Simulation summary

[r²SCAN] TiRhCuAl (F-43m, no. 216): DOS near EF (about ±0.4 eV) = 0.656 states/eV per atom
[GGA-PBEsol] MgNiF5 (C2/c) (remark: not the ground state): DOS near EF (about ±0.4 eV) = 0.266 states/eV per atom, spin polarization around the Fermi energy = 73.68 %, highest spin magnetic moment among all atomic sites = 0.811 μ_B
[r²SCAN-L] W3RhB3 (Cmcm, no. 63): DOS near EF (about ±0.4 eV) = 0.410 states/eV per atom
[DFT-LDA] Ca6TaO8 (I4/mmm, no. 139), fluorine atom occupying an oxygen lattice site (6-fold site), 1 out of 16: DOS near EF (about ±0.4 eV) = 0.320 states/eV per atom